a mean-field microkinetic model on rev-vdW-DF2 (worse than guessing on published processes) gives thermal atomic layer deposition of Mo on Mo(110) using MoO$_2$Br$_2$, O$_2$ and H$_2$, pulsed in that order (doses: 10 Pa for 2 s then 100 Pa for 10 s then 100 Pa for 10 s, with 5 s purges) (remark: this model missed its lab check; saturation is unsure, as dense layers rebuild the surface; no growth of Mo, with solid MoO2 favoured; that may be false, as this functional puts deposition too far uphill) a net Mo deposition per ALD cycle at 100 °C of 0.00 atoms/nm², a net Mo deposition per ALD cycle at 200 °C of 0.00 atoms/nm², a net Mo deposition per ALD cycle at 300 °C of 0.00 atoms/nm² and a net Mo deposition per ALD cycle at 400 °C of 0.00 atoms/nm². a mean-field microkinetic model on r2SCAN+rVV10//rev-vdW-DF2 (worse than guessing on published processes) gives thermal ALD of Mo3Si on Si-terminated Mo3Si(110) from Mo((CH3)3CN)2(N(CH3)2)2, then SiH2Cl2 (doses: 10 Pa for 2 s then 100 Pa for 10 s, with 5 s purges) (remark: this model missed its lab check; growth from the precursor alone may be false; the model has no sink for the precursor's carbon, so any that stays limits growth; some by-products' volatility is assumed; saturation is unsure, as dense layers rebuild the surface; no growth of Mo3Si, with solid Si3N4 favoured; that may be false, as this functional puts deposition too far uphill; not yet steady) a net Mo deposition per ALD cycle at 100 °C of 0.0095 atoms/nm² and a net Si deposition per ALD cycle at 100 °C of 0.019 atoms/nm².